Computed values

Formula; Space group; Theory; E_form [eV atom⁻¹]
Mn2NiPd5; I4/mmm; DFT-r2SCAN; -0.31
trigonal HfFe8Al3; P3m1; DFT-r2SCAN; -0.12